Calculated properties

We ran HSE06 hybrid DFT on the (010) surface of monoclinic strontium tungsten oxide [P2/c] (thickness t = 17.3 Å) (remark: doubtful: it includes the strain energy of another functional's geometry) and found that its surface formation energy is 0.39 J/m2. We ran r2SCAN meta-GGA on the (110) surface of NaGaO2 [I-42d] (5.5 Å film) and found that its calculated energy gap is 2.89 eV. When Br substituting for O (next to 1 W) in wolframite-type MgWO4 [P2/c] (1 in 16) is calculated with HSE06 hybrid DFT, the unit-cell edge length a is 4.898 Å, the unit-cell edge length b is 6.113 Å, the unit-cell edge length c is 4.967 Å, the avg. dopant–NN distance is 2.494 Å and the ΔV/V (per-atom volumes) is 12.52 %. We ran HSE06 hybrid DFT on Cd replacing Ag (site 1 of 2) in tetragonal Ag2 Ge1 Hg1 Te4 [I-4] (1 out of 8) (remark: doubtful: it includes the strain energy of another functional's geometry) and found that its ΔE_sub is 0.07 eV. When cubic Br6 Cs2 Np1 [Fm-3m] is calculated with DFT (PBEsol) (remark: doubtful), the calculated energy of the lowest unoccupied state relative to the highest occupied state is 0.341 eV. We ran HSE06 hybrid DFT on Se replacing S (site 4 of 5) in monoclinic ordered SnMoS3.5Te0.5 [Cm] (1 out of 28) and found that its ΔE_sub is 0.28 eV. We ran r2SCAN meta-GGA on rhombohedral Pt3 Ti2 Zn2 [R-3m] and found that its density of electronic states g(E) within roughly 0.2 eV on either side of the Fermi level is 0.508 states/eV per atom. We ran DFT (PBEsol) on tetragonal Co4 Ga1 [I4/m] and found that its crystallographic density D_x is 9.374 g/cm3, its mean distance to the closest neighbouring atom is 2.432 Å, its unit-cell edge length a is 5.545 Å, its unit-cell edge length c is 3.519 Å and its average distance between Co and its 12 nearest neighbours is 2.480 Å. When orthorhombic ordered Mg0.75Hg0.25Se0.5Te0.5 [Amm2] is calculated with DFT (PBEsol), the incompressibility is 42 GPa. We ran r2SCAN meta-GGA on the neutral N interstitial in monoclinic B2 Ni7 Sc3 [C2/m] (relative to the pure elements, supercell of 36 atoms) and found that its ΔE_f is -0.22 eV. When a neutral Rh-on-Cd antisite in CdRh2O4 [Fd-3m] (28-atom cell) is calculated with GW (G₀W₀@r²SCAN), the calculated largest spacing between adjacent energy levels near the Fermi level is 1.239 eV and the calculated energy of the lowest unoccupied state relative to the highest occupied state is 1.239 eV. When Mo substituting for V in VPd3 [Pm-3m] (1 in 8) is calculated with DFT (PBEsol), the density of electronic states g(E) within roughly 0.4 eV on either side of the Fermi level is 0.991 states/eV per atom, the spin polarization near the Fermi level is 74.87 %, the total spin magnetic moment of the cell is 10.48 μB and the maximum site-projected spin moment is 1.474 μB. We ran PET-OMat-S (machine-learned potential) on the (100) surface of perovskite SrIrO3 [Pnma] (11.2 Å film) (remark: doubtful: the cells may differ in a second way, such as a distortion that only some of them made, so their differences needn't come from the stated change) and found that its surface formation energy is 0.92 J/m2. When a neutral vacancy on the Pd sublattice in trigonal As2 Ca1 La1 Pd2 [P-3m1] (relative to the pure elements, supercell of 24 atoms) is calculated with optB88-vdW (remark: doubtful: it includes the strain energy of another functional's geometry), the ΔE_f is 1.03 eV. When Si replacing Sb (site 1 of 4) in rhombohedral Al7 As1 P2 Sb4 [R3m] (1 out of 16) is calculated with DFT-LDA (remark: doubtful: it includes the strain energy of another functional's geometry), the ΔE_sub is 0.88 eV. We ran r2SCAN meta-GGA on hexagonal ordered RhZn2Ge0.5Si0.5 [P-6m2] and found that its unit-cell edge length a is 4.082 Å and its unit-cell edge length c is 8.202 Å. We ran PET-OMat-S (machine-learned potential) on tetragonal Co7 Ir1 Ti8 [I4/mmm] and found that its formation energy from the elements is -0.46 eV/atom. We ran HSE06 hybrid DFT on a neutral Au vacancy (9-fold site) in Au2Al [Cmc21] (36-atom cell) and found that its density of electronic states g(E) within roughly 0.4 eV on either side of the Fermi level is 0.251 states/eV per atom. We ran r²SCAN+SOC on the (0001) surface of rhombohedral Mo2 V2 W1 [R-3m] (thickness t = 4.4 Å) and found that its calculated energy gap is 0.00 eV. When the (001) surface of orthorhombic Ni1 P1 Sc1 [Pnma] (thickness t = 7.0 Å) is calculated with HSE06 hybrid DFT, the work function Φ is 2.76 eV. When tetragonal Ga3 La2 Pt4 Zn1 [P-4m2] is calculated with r²SCAN+SOC, the density of electronic states g(E) within roughly 0.4 eV on either side of the Fermi level is 0.609 states/eV per atom. We ran HSEsol on the (010) surface of Pb4SnSe2Te3 [Cm] (4.4 Å film) and found that its calculated smallest direct gap is 1.796 eV. When a neutral Mg vacancy in BaMg2P2 [I4/mmm] (45-atom cell, from the pure elements) is calculated with DFT (PBEsol), the ΔE_f is 2.91 eV. We ran HSE06 hybrid DFT on a neutral Nb vacancy in NbIn [I4/mmm] (24-atom cell, Nb-rich) (remark: doubtful: it includes the strain energy of another functional's geometry) and found that its ΔE_f is 1.75 eV.